{"formula": "Si (elemental silicon)", "case": "chlorine substitutional", "xc": "r2SCAN", "shortest Cl–Si separation, defect charge 0 [Å]": 2.34, "distance of the Cl atom from the lattice site, charge 0 [Å]": 0.60}